Simulation summary

Task: estimate the DFT (PBEsol) result for the Sb_2 cluster on Ru(0001) with a 1/4 ML (2×2) O overlayer in hcp hollow sites (before reaction with the surface) (remark: the same calculation in r2SCAN+rVV10 missed its lab check; rests on an intact structure that is metastable against reacting with the surface).
Answer: energy of the non-flat (heaped or upright) geometry referenced to the flat-lying geometry 3.15 eV

Q: What does r2SCAN+rVV10 give for vacancy-compensated La-doped Pca2₁ HfO2, La on 12.5% of cation sites and vacancies on 3.12% of O sites (coherent with the (001) plane of the polar phase at -2% biaxial strain, in its own most stable orientation, one SQS supercell (Hf28La4O62)) (remark: not checked against measurements; the polar phase is strongly distorted)?
A: The energy above the polar Pca2_1 film is -21.9 meV per formula unit.

Task: estimate the LAK on r2SCAN geometries result for an O atom (bonded to 3 In; 2.70 Å from the defect) at an O vacancy (charge +2; the missing O was bonded to 3 In; nearest metals In at 2.4 Å, In at 2.5 Å, Zn at 2.8 Å, In at 3.2 Å and In at 3.4 Å) in amorphous indium-zinc oxide (2:1 In:Zn) (remark: such values missed their lab check; a learned potential made the glass).
Answer: C_Q(¹⁷O) 5.04 MHz

Task: estimate the HSE06 hybrid DFT result for Al on La's site next to Sr on La's site in hexagonal La2O3 (P-3m1) (charge 0, spin 1/2, about C1 symmetry, nucleus: O with 5 La at 2.63 to 2.79 Å and 3 O at 2.74 to 2.98 Å, with the most spin) (remark: a lower, rearranged state exists).
Answer: oxygen-17 hyperfine interaction tensor eigenvalue closest to zero 74.2 MHz, intermediate-magnitude principal value of the ¹⁷O hyperfine tensor 75.0 MHz, principal component of A(¹⁷O) with the largest absolute value -287 MHz and core contribution to the ¹⁷O Fermi contact term 104 MHz